Simulation summary

We ran r2SCAN on B at the Σ7 (321)[-111] symmetric tilt grain boundary in fcc Rh (substituting for Rh 0.7 Å from the boundary plane, one solute atom per 0.81 nm²) (remark: this method missed its lab check) and found that its ΔE_seg from a bulk Rh interstitial site (negative = attractive) is -0.10 eV.